{"formula": "aqueous conversion of [Zr(C5H8NO2)(OH)3(H2O)] (octahedral, singlet, ligand bound by 1 amine N and 1 carboxyl O) to [Zr(C5H9NO2)(OH)4(H2O)] (octahedral, singlet, ligand bound by 1 carboxyl O, protonated at amine N)", "case": "balanced by liquid water; ligand, in any protonation state: L-prolinate", "xc": "ωB97M-V/SMD//B3LYP-D4 with 12 explicit outer waters and a learned potential's vibrations", "remark": "not checked against measurements; unsure by about 10 kJ/mol", "standard Gibbs energy change at 25 °C [kJ/mol]": 7.0}
{"formula": "the aqueous conversion of [Ce(CO3)(H2O)7]⁺ (capped square antiprismatic, doublet, ligand bound by 2 O) to [Ce(HCO3)(OH)(H2O)5]⁺ (capped trigonal prismatic, doublet, ligand bound by 1 O, protonated at O)", "case": "balanced by liquid water; ligand, in any protonation state: carbonate", "xc": "ωB97M-V/SMD//B3LYP-D4 with no outer waters", "remark": "not checked against measurements", "standard Gibbs energy change at 25 °C [kJ/mol]": 23.1}
{"formula": "aqueous conversion of [Fe(C9H6NO)(H2O)4]²⁺ (octahedral, sextet, ligand bound by 1 phenolic O and 1 ring N) to [Fe(C9H6NO)(H2O)3]²⁺ (trigonal bipyramidal, sextet, ligand bound by 1 phenolic O and 1 ring N)", "case": "balanced by liquid water; ligand, in any protonation state: 8-hydroxyquinolinate", "xc": "LC-ωPBE-D3(BJ)/SMD//B3LYP-D4 with no outer waters", "remark": "not checked against measurements; a ligand is largely a radical, so the oxidation state is only formal", "standard Gibbs energy change at 25 °C [kJ/mol]": 3.0}
{"formula": "the aqueous conversion of [Ce(SO4)(OH)(H2O)7]⁺ (tricapped trigonal prismatic, singlet, ligand bound by 1 sulfuryl O) to [Ce(SO4)(OH)(H2O)5]⁺ (square antiprismatic, singlet, ligand bound by 2 sulfuryl O)", "case": "balanced by liquid water; ligand, in any protonation state: sulfate", "xc": "ωB97M-V/SMD//B3LYP-D4 with no outer waters", "remark": "not checked against measurements", "standard Gibbs energy change at 25 °C [kJ/mol]": -18.5}